First-principles data

| Crystal | Symmetry | Case | Method | Remark | Energy of defect formation with the Fermi level at the gap centre [eV] |
|---|---|---|---|---|---|
| MgBaF<sub>4</sub> | Cmc2<sub>1</sub>, #36 | Fe<sub>Mg</sub>, growth conditions giving the lowest defect formation energy | r2SCAN with HSE06 band edges | - | -0.25 |
| BaGeSi<sub>3</sub>O<sub>9</sub> | P-6c2, #188 | Sb<sub>Ge</sub>, growth conditions giving the lowest defect formation energy | r2SCAN with HSE06 band edges | - | 0.01 |
| ferroelectric orthorhombic HfO<sub>2</sub> | - | Cr<sub>Hf</sub>, growth conditions giving the lowest defect formation energy | r2SCAN with HSE06 band edges | - | 0.39 |
| InMgCuTe<sub>3</sub> | Cm, #8 | Mn<sub>Mg</sub>, growth conditions giving the lowest defect formation energy | r2SCAN+rVV10 with HSE06 band edges | - | 0.03 |
| CuNbO3 | C2/m | F on O's site, site 4i at 0.32 0 0.98, in the growth that favours it most | r2SCAN with HSE06 band edges | further charges may be stable | 0.85 |
| GaMgF<sub>5</sub> | C222<sub>1</sub>, #20 | Si<sub>Ga</sub>, growth conditions giving the lowest defect formation energy | r2SCAN with HSE06 band edges | further charges may be stable | -0.59 |
| MoAl<sub>6</sub>Cd<sub>4</sub>O<sub>16</sub> | I-43m, #217 | Al<sub>Cd</sub>, growth conditions giving the lowest defect formation energy | r2SCAN with HSE06 band edges | further charges may be stable | 0.32 |
| GaAl4P5 | Imm2 | interstitial Al, in the growth that favours it most | r2SCAN with HSE06 band edges | further charges may be stable | 2.77 |
| ordered Cd<sub>0.2</sub>Zn<sub>0.8</sub>O | I-4m2, #119 | V<sub>O</sub>, 4f (0, 0.5, 0.06), growth limit minimizing the defect's ΔH<sub>f</sub> | r2SCAN with HSE06 band edges | further charges may be stable | 0.11 |
| ZnBa<sub>2</sub>O<sub>3</sub> | C2/c, #15 | Li<sub>Zn</sub>, growth conditions giving the lowest defect formation energy | r2SCAN with HSE06 band edges | - | -0.50 |
| Ba2Sn3O8 | C2/m | interstitial Ba, in the growth that favours it most | r2SCAN with HSE06 band edges | further charges may be stable | 2.01 |
| Al<sub>7</sub>Sr<sub>6</sub>O<sub>16</sub>F | I-42d, #122 | Fe<sub>Al</sub>, Wyckoff site 16e at 0.02, 0.73, 0.39, growth conditions giving the lowest defect formation energy | r2SCAN with HSE06 band edges | - | 0.55 |
| MnAgO<sub>4</sub> | P2<sub>1</sub>/c, #14 | Mo<sub>Mn</sub>, host decomposition products as atomic reservoirs | r2SCAN with HSE06 band edges | - | 0.29 |
| In<sub>4</sub>CdP<sub>4</sub>Se | R3m, #160 | Gd<sub>Cd</sub>, growth conditions giving the lowest defect formation energy | r2SCAN+rVV10 with HSE06 band edges | - | 1.16 |
| NbGaSr<sub>2</sub>O<sub>6</sub> | I4/m, #87 | W<sub>Nb</sub>, growth conditions giving the lowest defect formation energy | r2SCAN with HSE06 band edges | further charges may be stable | -0.88 |
| low-temperature monoclinic BiPO<sub>4</sub> | - | Fe<sub>Bi</sub>, growth conditions giving the lowest defect formation energy | r2SCAN with HSE06 band edges | - | 1.45 |
| InNbO4 | C2/m | Nb on In's site, in the growth that favours it most | r2SCAN with HSE06 band edges | - | -1.69 |
| Al<sub>2</sub>Ba<sub>2</sub>O<sub>5</sub> | Imma, #74 | Cr<sub>Al</sub>, Wyckoff site 4e at 0, 0.25, 0.07, growth conditions giving the lowest defect formation energy | r2SCAN with HSE06 band edges | The perfect crystal gains by a distortion that a defect or a carrier set off in another calculation, so it is probably unstable at 0 K, and these numbers are for the undistorted form | 0.54 |
| hexagonal antiperovskite Ba<sub>3</sub>SbN | P6<sub>3</sub>/mmc, #194 | La<sub>Ba</sub>, growth conditions giving the lowest defect formation energy | r2SCAN+rVV10 with HSE06 band edges | further charges may be stable | -0.09 |
| PdLaSbO<sub>6</sub> | P312, #149 | Sb<sub>Pd</sub>, host decomposition products as atomic reservoirs | r2SCAN with HSE06 band edges | further charges may be stable | -0.68 |
| orthorhombic V<sub>2</sub>O<sub>5</sub> | Pmmn, #59 | Nb<sub>V</sub>, growth conditions giving the lowest defect formation energy | r2SCAN+rVV10 with HSE06 band edges | further charges may be stable | 0.71 |
| Ba<sub>3</sub>SiO<sub>5</sub> | I4/mcm, #140 | F<sub>O</sub>, 4c site (0, 0, 0), most favorable growth conditions for this defect | r2SCAN with HSE06 band edges | further charges may be stable | -0.85 |
| C<sub>3</sub>H<sub>12</sub>NNaO<sub>8</sub>P<sub>2</sub> | P-1, #2 | S<sub>O</sub>, 2i site at (0.36, 0.3, 0.97), in equilibrium with the host's decomposition products | r2SCAN+rVV10 with HSE06 band edges | further charges may be stable | 0.41 |
| ordered Sn<sub>0.75</sub>Ge<sub>0.25</sub>O<sub>2</sub> | Immm, #71 | Cl<sub>O</sub>, 4h site at (0, 0.2, 0.5), under the most favorable growth conditions for the defect | r2SCAN with HSE06 band edges | further charges may be stable | 1.08 |
| langasite-type NbAl<sub>3</sub>Ca<sub>3</sub>Si<sub>2</sub>O<sub>14</sub> | - | V<sub>Nb</sub>, growth conditions giving the lowest defect formation energy | r2SCAN with HSE06 band edges | - | 5.64 |
| tetragonal TiBaO<sub>3</sub> | - | Ta<sub>Ba</sub>, growth conditions giving the lowest defect formation energy | r2SCAN with HSE06 band edges | further charges may be stable; By its imaginary polar vibration the perfect crystal would distort at 0 K, and these numbers are for the undistorted form | -1.57 |
| TiAg<sub>2</sub>F<sub>6</sub> | P4<sub>2</sub>/mnm, #136 | O<sub>F</sub>, 8j site at (0.32, 0.32, 0.37), most favorable growth conditions for the defect | r2SCAN with HSE06 band edges | further charges may be stable | 0.90 |
| GaSr<sub>2</sub>BaO<sub>4</sub>F | I4/mcm, #140 | La<sub>Ba</sub>, growth conditions giving the lowest defect formation energy | r2SCAN with HSE06 band edges | further charges may be stable | 0.12 |
| TiSr<sub>2</sub>O<sub>3</sub>F<sub>2</sub> | P4/nmm, #129 | Al<sub>Ti</sub>, growth conditions giving the lowest defect formation energy | r2SCAN with HSE06 band edges | further charges may be stable | 0.26 |
| CaSnO3 | Pnma | V on Sn's site, in the growth that favours it most | r2SCAN with HSE06 band edges | - | -0.08 |
| SrZr6O2F22 | P63mc | Nb on Zr's site, site 6c at 0.17 0.83 0.38, in the growth that favours it most | r2SCAN with HSE06 band edges | The perfect crystal gains by a distortion that a defect or a carrier set off in another calculation, so it is probably unstable at 0 K, and these numbers are for the undistorted form | -0.26 |
| VBiCa<sub>2</sub>O<sub>6</sub> | Cmc2<sub>1</sub>, #36 | Mo<sub>V</sub>, growth conditions giving the lowest defect formation energy | r2SCAN with HSE06 band edges | - | 0.43 |